DFT results

AlCuRhSc (F-43m)
functional: AM05
D(E) averaged from about 0.4 eV below to about 0.4 eV above EF: 0.557 states/eV per atom

Ni5Ru4V4 (I4/m)
functional: PBEsol
V/N: 12 Å3/atom

MoSi2-type PdTi2 (I4/mmm)
functional: HSE06
D(E) averaged from about 0.4 eV below to about 0.4 eV above EF: 0.497 states/eV per atom

ThAsS (P4/nmm)
functional: HSEsol
calculated band gap: 0.0 eV